Computed values

According to r2SCAN meta-GGA, Y2CoInGa (Cm, no. 8) (remark: doubtful: it includes the strain energy of another functional's geometry) has a formation energy of -0.45 eV atom⁻¹.
At the DFT (PBEsol) level, a film with its surfaces parallel to the (11-20) planes of BaSrPtSi (about 11 Å thick, orientation given in the ordered crystal's axes, with calcium in place of the outermost barium) shows a workfunction of 3.07 eV.
According to vdW-DF3-opt1, a film with its surfaces parallel to the (110) planes of RhNiCuGa (thickness ≈ 8 Å, Au substituted for the outermost Cu) has a calculated band gap of 0.00 eV.
At the SevenNet-0 (machine-learned potential) level, SrIrZn2 (R-3m, no. 166) (remark: without LO-TO splitting) shows an ω_max(Γ) of 164 1/cm.